HSE06 hybrid DFT run on Al4AgNi2Rh in P4/mmm finished: lowest optical phonon at the zone centre (negative if imaginary) = 98.01 cm⁻¹
PET-OMat-S (machine-learned potential) run on tetragonal barium tungstate, under +1.2% shear between [110] and [001] finished: lowest optical phonon at the zone centre (negative if imaginary) = 58.60 cm⁻¹